{"formula": "Ag2 Ba1 Te2", "sg": "Pnma", "xc": "DFT-HSE06", "theoretical E_g^dir [eV]": 1.48}
{"formula": "Al2 Te4 Zn1 (110) surface", "sg": "I-4", "xc": "DFT-r2SCAN", "remark": "may be polar", "surface energy per unit area [J/m2]": 0.5}
{"formula": "Cd1 Mg1 S1 Se1", "sg": "Pca2_1", "xc": "DFT-r2SCAN", "volume per atom [Å³ per atom]": 26}
{"formula": "Al1 As7 S48 Sb24", "sg": "Cm", "xc": "r²SCAN+D4", "G [GPa]": 14, "E [GPa]": 35}
{"formula": "Ca2Sb2O7", "sg": "Imma", "xc": "DFT-r2SCAN", "density [g/cm3]": 5.16, "energy above the lowest-energy combination of other phases [meV per atom]": -79, "cohesive energy [eV per atom]": 4.98}
{"formula": "Fe2Pt3Al", "sg": "Cmmm", "case": "(151) surface", "xc": "DFT-r2SCAN", "surface energy per unit area [J/m2]": 1.9}
{"formula": "Ir7 Mg1 O48 Sr24", "sg": "P-1", "xc": "DFT-r2SCAN", "G [GPa]": 42, "E [GPa]": 110}
{"formula": "N1 O1 Zr4", "sg": "I4_1md", "xc": "DFT-r2SCAN", "magnetization M [μB/atom]": 0.0}
{"formula": "perovskite BaSnO3", "xc": "r²SCAN+rVV10", "magnetization M [μB/atom]": 0.0}
{"formula": "N3 Sc1 Zr2 (10-12) surface", "sg": "P-3m1", "xc": "DFT-r2SCAN", "work function [eV]": 2.0}
{"formula": "BaMg2O3", "sg": "Cmc21", "case": "(010) surface", "xc": "DFT-r2SCAN", "surface energy per unit area [J/m2]": 0.9}
{"formula": "Ga3 Gd1 Ge1 Ni1", "sg": "I4/mmm", "xc": "DFT-r2SCAN", "volume per atom [Å³ per atom]": 17}
{"formula": "Co8 Ir1", "sg": "I4/mmm", "case": "Li at infinite dilution", "xc": "DFT-r2SCAN", "enthalpy of solution of Li [eV]": 0.28, "solution enthalpy ΔH_sol of Li at the solid solubility limit [eV]": 1.07, "change in supercell volume due to one Li atom [Å3]": -0.1}
{"formula": "CaPd3Bi2", "sg": "C2/m", "xc": "DFT-r2SCAN", "density [g/cm3]": 9.81, "energy above the lowest-energy combination of other phases [meV per atom]": 19, "cohesive energy [eV per atom]": 3.68, "DOS at the Fermi level [per eV per atom]": 0.41}
{"formula": "joséite-B (Bi4Te2S)", "xc": "r²SCAN+D4", "elongation of the equilibrium crystal habit": 1, "flatness of the equilibrium crystal habit": 2.77, "relative area of the most exposed facet family in the Wulff construction [%]": 54, "weighted surface energy γ̄ (Wulff shape) [J/m2]": 0.31, "energy of formation of a 5 nm nanocrystal [eV per atom]": -0.134}
{"formula": "Cd1 Cu2 S3 Se1 Ti1", "sg": "Cm", "case": "neutral V_Cu, copper-rich environment", "xc": "DFT-r2SCAN", "defect formation energy [eV]": 0.9}
{"formula": "Ca8 Co7 La8 Mn1 Nb8 O48", "sg": "P1", "xc": "r²SCAN+U", "volume per atom [Å³ per atom]": 12}
{"formula": "TaGe", "sg": "Cmcm", "xc": "DFT-r2SCAN", "density [g/cm3]": 12.59, "energy above the lowest-energy combination of other phases [meV per atom]": 279, "cohesive energy [eV per atom]": 5.97, "DOS at the Fermi level [per eV per atom]": 0.55}
{"formula": "Ba1 Se4 Y2", "sg": "Pnma", "xc": "DFT-HSE06", "theoretical energy gap [eV]": 2.2}
{"formula": "Ho1 In1 Te2", "sg": "R-3m", "xc": "r²SCAN+rVV10", "volume per atom [Å³ per atom]": 33}
{"formula": "In4 O9 Sc2", "sg": "P-3c1", "xc": "r²SCAN+rVV10", "bulk modulus [GPa]": 185}
{"formula": "Ba16 Ge16 Mo1 Si15", "sg": "R3", "xc": "DFT-r2SCAN", "magnetization M [μB/atom]": 0.0}
{"formula": "Fe1 Mg18 O27 Zn8", "sg": "C2/m", "xc": "DFT-r2SCAN", "density [g/cm3]": 4.71, "energy above the lowest-energy combination of other phases [meV per atom]": 42, "cohesive energy [eV per atom]": 4.77}
{"formula": "Hf1 O4 Sn1", "sg": "Cmmm", "xc": "G0W0 with spin-orbit coupling", "theoretical energy gap [eV]": 4.7}
{"formula": "Cu2ZnSnTe2Se2", "sg": "C2", "xc": "the study of doping limits (r²SCAN+rVV10, against HSE06's band edges)", "n-type doping limit below the conduction band minimum [eV]": 0.368, "Fermi-level limit for hole doping, measured upward from the top of the valence band [eV]": -0.15}
{"formula": "Ni2 Zn3 Zr1", "sg": "Imm2", "xc": "DFT-r2SCAN", "magnetization M [μB/atom]": 0.0}
{"formula": "B1 ZnO (331) surface", "xc": "DFT-r2SCAN", "surface energy per unit area [J/m2]": 1.4}
{"formula": "Mo2 Ti1", "sg": "I4/mmm", "xc": "DFT-r2SCAN", "E_form [eV per atom]": -0.1}
{"formula": "Ag3 Au1 Cd1", "sg": "P2_1/m", "xc": "DFT-r2SCAN", "G [GPa]": 28, "E [GPa]": 78}
{"formula": "As1 C3 F8 N3", "sg": "C2/c", "xc": "DFT-r2SCAN", "optical dielectric constant calculated with r2SCAN": 2.15}
{"formula": "Ni3Pt", "sg": "Pmmm", "case": "(101) surface", "xc": "DFT-r2SCAN", "r2SCAN energy change on adsorption of H2O without dissociation [eV]": -0.48}
{"formula": "cubic perovskite BaTiO3", "xc": "DFT-HSE06", "theoretical E_g^dir [eV]": 3.30, "experiment": "band gap 3.41 eV (thermal gap from high-temperature equilibrium conductivity (above 600 C), conductivity minimum vs PO2)"}